First-principles data

Calculations on the (100) face of Ba-Zr-Ir compound BaZrIr (space group No. 129) (film 14.0 angstroms in thickness) with r2SCAN+SOC yield a specific surface energy of 1.04 J/m^2.

With PBEsol+U, we obtain for calcium chromium fluoride (CaCrF5) (space group No. 15) a net magnetization of 0.43 Bohr magnetons per atom.

With DFT-r2SCAN, we obtain for the Y-Ir-Ni compound Y2IrNi (space group No. 225) a unit-cell parameter a of 6.794 Å.

With DFT-PBEsol, we obtain for Fe incorporated on the Pt sublattice (Fe(Pt)) in a sheet of platinum sulfide (PtS2) (25% Fe doping) (remark: doubtful) a work function Φ of 5.86 eV.

Calculations on the (10-10) face of La-Ni-In compound LaNi2In (space group No. 166) (film 7.7 angstroms in thickness) with BLYP yield a density of states within about 0.2 eV of the Fermi energy of 0.686 states/eV per atom.

With PET-OMAD-S (machine-learned potential), we obtain for copper iridium sulfide (CuIrS2) (space group No. 12) a bulk modulus K of 124 GPa.

With HISS+SOC, we obtain for a (100) film of Pd-Zn-In compound Pd2ZnIn2 (film thickness ~10 Å, plane indexed on the ordered lattice, Mg replacing the outermost In atoms) a theoretical energy gap of 0.00 eV.

Calculations on Cs2PtIClBr2 (space group No. 6) with PET-OMat-S (machine-learned potential) yield a polycrystalline transverse sound velocity of 1.048 km s⁻¹ and a Debye temperature from elastic constants of 97.22 K.

With CAM-B3LYP, we obtain for yttrium lutetium tantalum oxide (YLu2TaO7) (space group No. 63) a theoretical maximum bandgap in the neighbourhood of the Fermi energy of 8.314 eV and a theoretical HOMO-LUMO gap of 8.314 eV.

Calculations on a neutral Ra vacancy (V(Ra)) in radium magnesium fluoride (Ra2MgF6) (space group No. 139) (45 atoms per supercell, pure elements as reference) with DFT-r2SCAN yield a defect formation enthalpy ΔHf of 13.86 eV.

Calculations on the (110) face of Mn-Au-Cu-Al compound MnAuCuAl (space group No. 216) (film 4.3 angstroms in thickness) with DFT-r2SCAN yield a net magnetization of 1.13 Bohr magnetons per atom.

Calculations on the (11-20) face of cobalt molybdenum silicide (Co2MoSi3) (space group No. 160) (film 5.7 angstroms in thickness) with MACE-MPA-0 (machine-learned potential) yield a specific surface energy of 1.85 J/m^2.

Calculations on a neutral Ga-on-Cu antisite in TaRhCuGa (space group F-43m) (32-atom cell, from the pure elements) with DFT-r2SCAN yield a defect formation enthalpy ΔHf of 0.53 eV.

With PET-OMat-S (machine-learned potential), we obtain for a neutral Cu vacancy in Cu2Cr3SbSe8 (space group R-3m) (28-atom cell, from the pure elements) a defect formation enthalpy ΔHf of 0.49 eV.

Measurements on undoped InP (cubic (-43m), F-43m) find a band gap of 1.35 eV. With B1WC, we obtain for Sb incorporated on the In sublattice (Sb(In)) in zinc-blende InP (space group No. 216) (substitution level 1/16) (remark: doubtful) a theoretical maximum bandgap in the neighbourhood of the Fermi energy of 0.791 eV.

Calculations on a neutral Zn vacancy (site 2 of 5) in RhZn15 (space group P312) (48-atom cell, Rh-rich) with DFT-r2SCAN yield a defect formation enthalpy ΔHf of 0.08 eV.